Simulation summary

Formula, Symmetry, System, Theory, Remark, Result
Ga3PtCa4, Pmm2, -, PBEsol + spin-orbit coupling, -, superconducting gap 0.028 meV; London penetration depth 69 nm; coherence length 2200 nm; Sommerfeld coefficient with phonon enhancement 17 mJ/(K² mol of formula units); states of both spins at Fermi level 0.64 per eV per atom; plasma energy 3.4 eV
In3AgP2Se2, P-4m2, -, r2SCAN+rVV10 and r2SCAN, -, largest shear thickness coupling k2 1.3 %; largest clamped film e31f 0.21 C/m²; largest harvesting figure 0.4 GPa
CaNb2O11P2, C2/c, -, r²SCAN, -, "rms displacement at 298 K (Ca, a) 0.099 Å; rms displacement at 298 K (Ca, b) 0.081 Å; rms displacement at 298 K (Ca, c) 0.091 Å; rms displacement at 298 K (Nb, a) 0.064 Å; rms displacement at 298 K (Nb, b) 0.067 Å; rms displacement at 298 K (Nb, c) 0.069 Å"
InCuBaF7, C2/c, -, r²SCAN, -, mean phonon frequency (Ba) 95 cm-1; mean phonon frequency (Cu) 212 cm-1; mean phonon frequency (In) 177 cm-1; mean phonon frequency (F) 277 cm-1
ordered Sc0.125Al0.875N, Cm, -, r²SCAN, -, rms displacement along one axis at 0 K (Sc) 0.039 Å; rms displacement along one axis at 0 K (Al) 0.042 Å; rms displacement along one axis at 0 K (N) 0.049 Å
Sn2CdBeP4, I-4, -, r²SCAN, -, highest polar longitudinal frequency 528 cm-1
Bi2SiO5 (bismuth metasilicate), Cmc2_1, -, r²SCAN, -, "rms displacement at 298 K (Bi, a) 0.086 Å; rms displacement at 298 K (Bi, b) 0.086 Å; rms displacement at 298 K (Bi, c) 0.085 Å; rms displacement at 298 K (Si, a) 0.070 Å; rms displacement at 298 K (Si, b) 0.071 Å; rms displacement at 298 K (Si, c) 0.067 Å"
Nb3CaO6, Immm, -, r²SCAN, -, percent change of axes for 1 percent of volume (a) 0.47; percent change of axes for 1 percent of volume (b) 0.28; percent change of axes for 1 percent of volume (c) 0.25
Sc2Se3 (scandium(III) selenide), C2/m, p-type carriers, r2SCAN + spin-orbit coupling, "The undoped crystal's own electrons and holes change the coefficient by 10 μV/K or more up to 10¹⁸ per cm³ at 900 K, and the second set's often at heavier doping and lower temperature too. Those values hang on the gap, and on giving electrons and holes the same relaxation time. r2SCAN usually makes a gap too narrow. HSE06 gives these bands a gap of 1.24 eV", Seebeck coefficient at 600 K (doping 1e+18 per cm³) 537 μV/K; Seebeck coefficient at 600 K (doping 1e+19 per cm³) 342 μV/K; Seebeck coefficient at 600 K (doping 1e+20 per cm³) 161 μV/K; Seebeck coefficient at 600 K (doping 1e+21 per cm³) 56 μV/K
6H-zinc selenide, P6_3mc, -, r²SCAN, signs depend on the cell's orientation, electrons' part of the Pockels coefficient (r33) -2.53 pm/V; electrons' part of the Pockels coefficient (r13) 1.20 pm/V; electrons' part of the Pockels coefficient (r51) 1.19 pm/V
LaSeCl, Pnma, -, r2SCAN and r2SCAN+rVV10, -, static permittivity 17.4
ScSe2, C2/m, -, r²SCAN, -, mean on site force constant (Sc) 110 N/m; mean on site force constant (Se) 115 N/m
Pd2La2O7, Fd-3m, -, r²SCAN, -, mean phonon frequency (La) 137 cm-1; mean phonon frequency (Pd) 240 cm-1; mean phonon frequency (O) 416 cm-1
Li2AgSb, F-43m, -, HSE06, -, electronic permittivity 14.6; refractive index 3.82; birefringence 0.000; reflectance below the gap 0.342; electronic polarisability 14.2 Å³ per formula unit
VBaKO4, Pnma, -, HSE06, -, electronic permittivity 3.09; refractive index 1.76; birefringence 0.035; reflectance below the gap 0.076; electronic polarisability 11.7 Å³ per formula unit
MgSiAsP, Cc, at 300 K, r²SCAN, -, lattice thermal conductivity 18 W/(m K); isotopically pure lattice thermal conductivity 18 W/(m K); lattice thermal conductivity in 100 nm grains 7.3 W/(m K); lattice thermal diffusivity 11 mm²/s; isochoric heat capacity 1.61 MJ/(m³ K); heat capacity weighted anharmonic linewidth percent of frequency 0.67